Computed values

Task: estimate the r²SCAN with HSE06 band edges result for the point defect Mg_Al in InAlP2 (indium aluminum phosphide) (I-42d) (at the defect's most favorable μ limit).
Answer: formation energy with Fermi level in mid gap 0.51 eV

Task: estimate the r²SCAN+rVV10 on a learned potential's paths result for zinc interstitial migration in CdZnSe2 (cadmium zinc selenide) (R3m) (ion charge: 2, path: the easiest).
Answer: migration barrier 0.71 eV

Task: estimate the r²SCAN+rVV10 result for the point defect V_In× in In4AsP3 (Amm2) (4e site (0.5, 0.25, 0.24), under In-rich conditions) (remark: ends as As on In's site beside a vacancy of As).
Answer: unrelaxed formation energy 4.74 eV and change of net moment 0.9 μB

Task: estimate the DFT-r2SCAN result for a statistically disordered mixed crystal of Gd2Si0.75Ge0.25O5 (P21/c).
Answer: volume 13 Å³ per atom

Task: estimate the DFT-r2SCAN result for a (111)-oriented surface of intermetallic TiAuGa2 (P4/mmm) (outermost layer TiAuGa2, subsurface TiAuGa2).
Answer: surface energy 1.3 J/m²

Q: What does r²SCAN with HSE06 band edges give for the point defect V_Li in Li4InAsO6 (C2) (2a site at x = 0, y = 0.29, z = 0, growth conditions giving the lowest defect formation energy) (remark: further charges may be stable)?
A: The formation energy with Fermi level at valence band top (charge +1) is 2.52 eV, the formation energy with Fermi level at valence band top (charge 0) is 2.04 eV and the formation energy with Fermi level at valence band top (charge -1) is 3.35 eV.

Q: What does DD-RSH-CAM give for interstitial H in CaB4O7 (Pmn21)?
A: The transition level above valence band (+1/-1) is 6.33 eV and the transition level below conduction band (+1/-1) is 4.71 eV.

Q: What does DFT-r2SCAN give for a (0001)-oriented surface of intermetallic Mg5Rh2 (P63/mmc) (outermost layer half a plane of Mg, subsurface 3 Mg)?
A: The outer atoms move out from slab middle (Mg) is -0.11 Å.

Q: What does r²SCAN+rVV10 with HSE06 band edges give for Sn on Bi's site in tetradymite (Bi2Te2S) (R-3m) (in the growth that favours it most) (remark: further charges may be stable)?
A: The formation energy with Fermi level at valence band top (charge +1) is 0.04 eV, the formation energy with Fermi level at valence band top (charge 0) is 0.51 eV and the formation energy with Fermi level at valence band top (charge -1) is 0.82 eV.

Task: estimate the r²SCAN with HSE06 band edges result for the point defect S_P in PtSi3P2 (P1) (Wyckoff position 1a (0.64, 0.98, 0.76)).
Answer: transition level above valence band (+1/0) 1.01 eV and transition level below conduction band (+1/0) 0.01 eV

Task: estimate the DFT-r2SCAN result for the point defect v_Si× in pentavanadium trisilicide (I4/mcm) (lattice site 4a (0 0 0.25), μ_Si at the Si-rich limit).
Answer: unrelaxed formation energy 3.34 eV and change of net moment 0.0 μB

Q: What does DFT-r2SCAN give for tellurium dissolved at low concentration in CaPd2P2 (calcium palladium phosphide) (I4/mmm) (remark: it replaces P; with a chemical potential of -0.46 eV for the replaced atom)?
A: The heat of solution from its element is 0.55 eV.

Task: estimate the DFT-HSE06 result for the H_i-Al_Hf associate in hafnium zirconate (Pc) (modeled as an ordered alloy).
Answer: net spin moment (charge +1) 1 μB, net spin moment (charge 0) 0 μB and net spin moment (charge -2) 0 μB

Task: estimate the DFT-HSE06 result for the Mg_Zr-Mg_Zr associate in baddeleyite (zirconium(IV) oxide) (remark: the host may rearrange around Mg_Zr–Mg_Zr(0)).
Answer: binding energy (positive if they attract) (between neutral defects) 1.15 eV

Task: estimate the r²SCAN+rVV10 result for La3Y2Se6 (lanthanum yttrium selenide) (R-3m).
Answer: layer thickness between outermost nuclei 17.21 Å, layer strain when freed 0.0 %, layer spacing in the crystal 20.36 Å and shortest contact between layers 3.98 Å

Task: estimate the r²SCAN with HSE06 band edges result for the point defect Bi_i in Bi10Mo3O24 (bismuth molybdenum oxide) (C2) (at the defect's most favorable μ limit) (remark: further charges may be stable).
Answer: formation energy with Fermi level at valence band top (charge -1) 6.20 eV, formation energy with Fermi level at valence band top (charge -2) 9.35 eV and formation energy with Fermi level at valence band top (charge -3) 12.38 eV

Q: What does r²SCAN+rVV10 give for a (010)-oriented surface of indium monoantimonide-IV (Cmcm) (outermost layer In2Sb2, subsurface InSb)?
A: The tensile surface stress averaged over directions is 0.9 N/m.

Task: estimate the PBE0 result for the V_In-Sn_In associate in indium gallium zinc oxide (P2/m) (modeled as an ordered alloy).
Answer: transition level above valence band (-1/-2) 1.61 eV

Q: What does DFT-HSE06 give for interstitial Sr in Sr4Nb2O9 (P63/m) (remark: further charges may be stable)?
A: The transition level above valence band (+2/+1) is 3.58 eV, the transition level below conduction band (+2/+1) is 1.84 eV, the transition level above valence band (+1/0) is 3.75 eV and the transition level below conduction band (+1/0) is 1.67 eV.

Q: What does DFT-HSE06 give for a (10-3)-oriented surface of K2NdP2S7 (P21/c) (outermost layer KS (out of K4S8), subsurface half a plane of S, PS, Nd, P, half a plane of S, K3S7 (out of K4S8) and 2 S, from the bulk band edges) (remark: 4f levels left out)?
A: The ionization potential is 5.9 eV.

Task: estimate the PBE0 result for the Sr_Hf-Sn_Hf associate in baddeleyite-type hafnium(IV) oxide.
Answer: metastable transition level above valence band (-1/-2) 1.70 eV

Task: estimate the DFT-HSE06 result for Al on B's site next to N on B's site in h-BN (P63/mmc).
Answer: binding energy (positive if they attract) (Al_B(0) + N_B(+1) → Al_B–N_B(+1)) 0.53 eV and binding energy (positive if they attract) (Al_B(0) + N_B(0) → Al_B–N_B(0)) 0.26 eV

Q: What does r²SCAN+rVV10 with HSE06 band edges give for the point defect Zr_W in 2H-tungsten(IV) sulfide (P63/mmc) (at the defect's most favorable μ limit) (remark: further charges may be stable)?
A: The formation energy with Fermi level in mid gap is 1.14 eV.

Q: What does r²SCAN+rVV10 with HSE06 band edges give for the point defect V_F in ZrSnF6 (zirconium tin fluoride) (P2/c) (4g site at (0.11, 0.2, 0.03)) (remark: further charges may be stable)?
A: The zero phonon line (hole capture at charge 0) is 3.49 eV, the relaxation energy (hole capture at charge 0) is 1.39 eV, the mean phonon energy (hole capture at charge 0) is 55 meV, the lower bound on the Huang Rhys factor (hole capture at charge 0) is 25.2, the classical barrier to nonradiative capture (hole capture at charge 0) is 0.79 eV and the emission peak if radiative (hole capture at charge 0) is 2.10 eV.